(11-26) twin GB in MoP (WC prototype); PBEsol + Landauer transport (remark: the same calculation in r2SCAN missed its lab check on pure metals' clean boundaries); specific resistance 1.61 fΩ m²; mean electron reflection probability 54.6 %; Landauer conductance per area 0.3384 ×10¹⁵ S/m²
via-interface model of hcp Ru(0001) below and above 11 atomic planes of Ta-terminated rock-salt TaN(111), lowest layer named first, shared in-plane supercell holding 4:3:4 surface cells, peak strain 0.3%, angle between close-packed rows across the lower interface 30°, across the upper 30°; LAK + Landauer transport (remark: the same calculation in r2SCAN missed its lab check on sharp joins of pure metals; an idealized interface); specific resistance 1.74 fΩ m²; mean electron reflection probability 74.4 %; Landauer conductance per area 0.4273 ×10¹⁵ S/m²
Σ9 (771)/(-5-57) asymmetrical [1-10] tilt grain boundary in fcc copper; PBEsol + Landauer transport (remark: the same calculation in r2SCAN missed its lab check; a lower structure may exist; may depend on the cell's size); specific resistance 0.207 fΩ m²; mean electron reflection probability (incident from the (771) grain) 21.1 %; mean electron reflection probability (incident from the (-5-57) grain) 17.2 %; Landauer conductance per area 0.9239 ×10¹⁵ S/m²
the hcp Ru(0001) / Ti-terminated C49 TiSi2(010) junction, listed from the bottom up, matched at 12:6 surface cells, strained by up to 1.8%, each crystal's close-packed rows turned from the last one's by 14°; r2SCAN + Landauer transport (remark: this method missed its lab check on sharp joins of pure metals; an idealized interface); specific resistance 7.02 fΩ m²; mean electron reflection probability (incident from the lower Ru) 93.8 %; mean electron reflection probability (incident from the upper TiSi2) 52.1 %; Landauer conductance per area 0.1039 ×10¹⁵ S/m²
Σ75 (3 -4 0)/(2 -11 10) asymmetric GB (52.2°) of CsCl-type RhAl with Rh occupying Al sites, 3.01 antisite defects per nm², lowest-energy structure found; r2SCAN + Landauer transport (remark: this method missed its lab check on pure metals' clean boundaries); specific resistance 5.03 fΩ m²; mean electron reflection probability (incident from the (3 -4 0) grain) 67.8 %; mean electron reflection probability (incident from the (2 -11 10) grain) 67.7 %; Landauer conductance per area 0.1347 ×10¹⁵ S/m²
bcc Ta(110) / Si-terminated fluorite CoSi2(111) junction, stack order bottom → top, 8:5 coincidence-lattice match, strained by at most 0.8%, twist angle 25° between consecutive crystals' close-packed rows; r2SCAN + Landauer transport (remark: this method missed its lab check on sharp joins of pure metals; an idealized interface); specific resistance 1.40 fΩ m²; mean electron reflection probability (incident from the lower Ta) 74.4 %; mean electron reflection probability (incident from the upper CoSi2) 47.3 %; Landauer conductance per area 0.4352 ×10¹⁵ S/m²
Al substituting for Cu at the asymmetric 37° grain boundary (-4 -3 5)/(-1 0 1) in θ-CuAl2, 1.73 antisite defects per nm², lowest-energy structure found; LAK + Landauer transport (remark: the same calculation in r2SCAN missed its lab check on pure metals' clean boundaries); specific resistance 0.612 fΩ m²; mean electron reflection probability (incident from the (-4 -3 5) grain) 36.9 %; mean electron reflection probability (incident from the (-1 0 1) grain) 37.2 %; Landauer conductance per area 0.6050 ×10¹⁵ S/m²
TiN(111) (B1, N-terminated)/Rh(111) (A1) heterojunction, stack order bottom → top, 7:9 coincidence-lattice match, strained by at most 0.9%, twist angle 19° between consecutive crystals' close-packed rows; PBEsol + Landauer transport (remark: the same calculation in r2SCAN missed its lab check on sharp joins of pure metals; an idealized interface); specific resistance 1.28 fΩ m²; mean electron reflection probability (incident from the lower TiN) 60.0 %; mean electron reflection probability (incident from the upper Rh) 75.8 %; Landauer conductance per area 0.5307 ×10¹⁵ S/m²
the Al-terminated θ-CuAl2(110) / 4 atomic planes of rock-salt TiN(001) / Al-terminated θ-CuAl2(110) junction, listed from the bottom up, matched at 5:12:5 surface cells, strained by up to 2.8%, each crystal's close-packed rows turned from the last one's by 16° then 16°; PBEsol + Landauer transport (remark: the same calculation in r2SCAN missed its lab check on sharp joins of pure metals; an idealized interface; may not be converged; a lower structure may exist); specific resistance 3.00 fΩ m²; mean electron reflection probability 73.4 %; Landauer conductance per area 0.2450 ×10¹⁵ S/m²
the fcc Ir(111) / one sheet of 2H-MoS2 / fcc Ir(111) junction, listed from the bottom up, matched at 4:3:4 surface cells, strained by up to 0.7%, each crystal's close-packed rows turned from the last one's by 30° then 30°, the two leads aligned, taking the sheet's zigzag rows; PBEsol + Landauer transport (remark: the same calculation in r2SCAN missed its lab check on sharp joins of pure metals; an idealized interface); specific resistance 1.80 fΩ m²; mean electron reflection probability 77.2 %; Landauer conductance per area 0.4296 ×10¹⁵ S/m²
Mo (bcc)/RuAl (CsCl prototype) junction with both layers (110)-oriented, stack order bottom → top, 11:6 coincidence-lattice match, strained by at most 0.6%, twist angle 9° between consecutive crystals' close-packed rows; PBEsol + Landauer transport (remark: the same calculation in r2SCAN missed its lab check on sharp joins of pure metals; an idealized interface); specific resistance 1.15 fΩ m²; mean electron reflection probability (incident from the lower Mo) 56.9 %; mean electron reflection probability (incident from the upper RuAl) 61.9 %; Landauer conductance per area 0.5175 ×10¹⁵ S/m²
fcc-Ir(111)/N/fcc-Ir(111) with an interfacial N areal density of 6.9 nm⁻², lower layer first, close-packed directions parallel, aligned electrodes; PBEsol with spin–orbit coupling + Landauer transport (remark: the same calculation in r2SCAN missed its lab check on sharp joins of pure metals; an idealized interface); specific resistance 0.649 fΩ m²; mean electron reflection probability 54.0 %; Landauer conductance per area 0.8327 ×10¹⁵ S/m²
Σ59 (3 3 10)[1-10] symmetric tilt grain boundary in bcc Ta; PBEsol + Landauer transport (remark: the same calculation in r2SCAN missed its lab check; may include another fault beside the boundary; may depend on the cell's size); specific resistance 0.938 fΩ m²; mean electron reflection probability 62.7 %; Landauer conductance per area 0.6687 ×10¹⁵ S/m²
Si-rich antiphase boundary on (0 0 1) with displacement vector 1/3[0 0 -1] in C11b WSi2; r2SCAN + Landauer transport (remark: this method missed its lab check on pure metals' clean boundaries; sensitive to the cell, as the crystal has few channels); specific resistance 3.14 fΩ m²; mean electron reflection probability 29.9 %; Landauer conductance per area 0.09512 ×10¹⁵ S/m²
the bcc Mo(110) / 12.5 C atoms per nm² / bcc Mo(110) junction, listed from the bottom up, close-packed rows parallel; PBEsol + Landauer transport (remark: the same calculation in r2SCAN missed its lab check on sharp joins of pure metals; an idealized interface; a lower structure may exist); specific resistance 1.29 fΩ m²; mean electron reflection probability 60.6 %; Landauer conductance per area 0.4708 ×10¹⁵ S/m²
twin boundary on the (31-43) plane of hcp Re; LAK + Landauer transport (remark: the same calculation in r2SCAN missed its lab check); specific resistance 1.46 fΩ m²; mean electron reflection probability 61.8 %; Landauer conductance per area 0.4219 ×10¹⁵ S/m²
Σ29 (423)[11-2] symmetric tilt grain boundary in fcc Ag; r2SCAN + Landauer transport (remark: this method missed its lab check); specific resistance 0.231 fΩ m²; mean electron reflection probability 16.8 %; Landauer conductance per area 0.7272 ×10¹⁵ S/m²
the a fault with a vector of about [0.63 -0.63 0.5], which began as the antiphase boundary on (1 1 0) with displacement vector 1/2[1 -1 1] in CsCl-type RuAl; r2SCAN + Landauer transport (remark: this method missed its lab check on pure metals' clean boundaries; it slid to another displacement vector as it relaxed); specific resistance 1.69 fΩ m²; mean electron reflection probability 69.8 %; Landauer conductance per area 0.4131 ×10¹⁵ S/m²
asymmetrical tilt boundary (0 1 -1)/(-4 5 -1) in face-centered cubic rhodium, tilt axis [111], misorientation 49.1°; PBEsol + Landauer transport (remark: the same calculation in r2SCAN missed its lab check; a form of nearly equal energy has another resistance); specific resistance 0.418 fΩ m²; mean electron reflection probability (incident from the (0 1 -1) grain) 48.7 %; mean electron reflection probability (incident from the (-4 5 -1) grain) 49.6 %; Landauer conductance per area 1.174 ×10¹⁵ S/m²
bcc W(110) / D023 Al3Zr(114) junction, stack order bottom → top, 16:2 coincidence-lattice match, strained by at most 1.6%, twist angle 15° between consecutive crystals' close-packed rows; LAK + Landauer transport (remark: the same calculation in r2SCAN missed its lab check on sharp joins of pure metals; an idealized interface); specific resistance 3.02 fΩ m²; mean electron reflection probability (incident from the lower W) 71.2 %; mean electron reflection probability (incident from the upper Al3Zr) 48.2 %; Landauer conductance per area 0.1974 ×10¹⁵ S/m²
CsCl-type NiAl(110) / about 10 Å of melt-quenched Ti2ON / CsCl-type NiAl(110) junction, mean over 3 small models, layers listed bottom up, close-packed rows aligned; r2SCAN + Landauer transport (remark: this method missed its lab check on sharp joins of pure metals; a learned potential made the glass); specific resistance 4.81 fΩ m²
CsCl-type RuAl(110) / 4 atomic planes of hcp Ru(0001) / CsCl-type RuAl(110) junction, stacking listed from the bottom, 5:10:5 coincidence supercell, up to 3.2% strain, close-packed rows aligned; PBEsol + Landauer transport (remark: the same calculation in r2SCAN missed its lab check on sharp joins of pure metals; an idealized interface); specific resistance 2.00 fΩ m²; mean electron reflection probability 73.2 %; Landauer conductance per area 0.3665 ×10¹⁵ S/m²
hcp Ru(0001)–C–Ru(0001) junction with 3.5 C atoms per nm², stacking from bottom to top, close-packed rows parallel; r2SCAN + Landauer transport (remark: this method missed its lab check on sharp joins of pure metals; an idealized interface); specific resistance 0.407 fΩ m²; mean electron reflection probability 40.9 %; Landauer conductance per area 1.004 ×10¹⁵ S/m²
Σ27 (115)[1-10] symmetric tilt grain boundary in bcc W; PBEsol + Landauer transport (remark: the same calculation in r2SCAN missed its lab check); specific resistance 1.16 fΩ m²; mean electron reflection probability 52.5 %; Landauer conductance per area 0.4536 ×10¹⁵ S/m²